Calculated properties

Task: estimate the RPBE result for a (111)-oriented film of MgAg3 (about 9 Å thick, with Li for the outermost Ag).
Answer: workfunction 3.35 eV